DFT results

a Si dangling bond (backed by three C) near the interface of nitrided SiO2 on the polar faces of 4H-SiC, 0.7 Å into the 4H-SiC from interface 1, the Si face, (0001), of 4H-SiC against nitrided SiO2 by TASK (remark: one site in one model; shallow levels aren't counted) -> stable charge state q at EF = EV (4H-SiC) 1 e, equilibrium defect charge with EF aligned to the bottom of the conduction band of 4H-SiC -1 e